Simulation summary

Crystal	Space group	System	Functional	Remark	Result
underdense amorphous InGaZnO4 of density 5.53 g/cm³	-	H atom (neighbours Ga at 1.68 Å (which has 3 O), In at 1.92 Å (4 O); nearest O at 2.67 and 2.71 Å) at an O vacancy holding one H (charge 0; as H on metal; the missing O was bonded to 3 In and 1 Ga; nearest metals In at 1.9 Å, Zn at 2.1 Å, In at 2.3 Å, Ga at 3.0 Å and Ga at 3.5 Å)	HSE06 on r2SCAN geometries	a learned potential made the glass; this form is never the stable one in HSE06	l = 0 component of the spin population in the atom's PAW augmentation sphere 0.002 electrons
α-cristobalite SiO2(101) with 4.9 single silanols per nm²	-	etch step (*NH)2(*O)SiF + H(g) → (*NH)(*O)SiHF + *NH• (H• breaking the Si-N back bond, from the Si side; NH in place of two of the site's O neighbours), 1.63 nm² cell	RPBE//r2SCAN+rVV10	not checked against measurements	adsorption energy E_ads prior to reaction, with negative values for exothermic adsorption 0.08 eV
β-Si3N4(0001) with 6.0 NH2 and 6.0 NH per nm²	-	O atom (in C8H10O2Ru; bonded to C; one of 2 alike) of the adsorbed product of the step Ru(dmbd)(CO)3 → Ru(dmbd)(CO)2* + CO (dmbd = 2,3-dimethylbutadiene), coverage 0.67 per nm²	r2SCAN on r2SCAN+rVV10 geometries	the product may have lower forms	initial-state Bader charge of O (no core hole) -1.18 e; O Bader charge (core-hole state, incl. hole charge) -0.70 e; gain in QTAIM electron population of the adsorbate due to the core hole (exaggerates the charge transfer) 0.13; spread of initial-state O 1s binding-energy shifts over like sites (maximum minus minimum) 0.26 eV
TiAl3 (titanium trialuminide)	I4/mmm	vacancy-assisted Zr migration, substituting for Al, as a complex with a vacant Al site	PBEsol on r2SCAN geometries	not checked against measurements; the host rearranges differently round the pair and the lone vacancy	vacancy–solute binding energy, positive for attraction 0.74 eV